{"compound": "oxygen vacancy (V_O) close to the interface between amorphous ZrO2 and amorphous Al2O3", "system": "z = 3.2 Å into a-ZrO2 (z = 0 at interface 1), bonding neighbors: 3 Zr", "method": "r²SCAN", "remark": "one site in one model; the glass itself may hold the carrier; a lower structure may be missing; the same calculation in HSE06 missed its lab check", "Fermi level above the amorphous ZrO2 VBM at which charge states +2 and 0 have equal formation energy [eV]": 3.66}